DFT results

harmonic transition-state theory on r²SCAN+rVV10//rev-vdW-DF2 gives RuO3(OH)* dissociation to RuO4* + H* over the Ru/Si-terminated CsCl-type RuSi(110) slab (remark: the same calculation in rev-vdW-DF2 missed its lab check on barriers) a log10(k1/s⁻¹), forward step, T = 200 °C of 1.1, a log10(k1/s⁻¹), forward step, T = 300 °C of 3.2, a log10(k1/s⁻¹), forward step, T = 400 °C of 4.6 and a log10 of the reverse rate constant in s⁻¹ at 300 °C, per site at unit coverages of 5.9.
harmonic transition-state theory on optB88-vdW//rev-vdW-DF2 gives the dissociation of adsorbed CH3NC(CH)O into adsorbed CH3NC(C)O and H on Ru(10-11) (remark: the same calculation in rev-vdW-DF2 missed its lab check on barriers) a log10(k1/s⁻¹), forward step, T = 200 °C of 7.9, a log10(k1/s⁻¹), forward step, T = 300 °C of 8.9, a log10(k1/s⁻¹), forward step, T = 400 °C of 9.7 and a log10 of the reverse rate constant in s⁻¹ at 300 °C, per site at unit coverages of 5.4.